Simulation summary

| compound | system | functional | remark | result |
|---|---|---|---|---|
| unsupported 4-cation-layer (100) slab cleaved from ferroelectric o-ZrO2 (Pca21) | polar c axis, 2 O replaced with F (2 F per O) on each face of a 26 Å² surface cell | r2SCAN+rVV10 | not checked against measurements; the k-mesh can miss a band edge | ionisation energy I (mean of top and bottom faces) 9.56 eV; electron affinity E_vac − E_C (avg. of both sides) 4.93 eV; computed bandgap energy (counting any surface states) 4.6 eV |
| unsupported 2-cation-layer (010) slab cleaved from ferroelectric o-HfO2 (Pca21) | polar c axis, bare surfaces | r2SCAN+rVV10 | the same calculation in HSE06 missed its lab check; the k-mesh can miss a band edge | IE from the bulk valence band edge (two-face mean) 7.50 eV |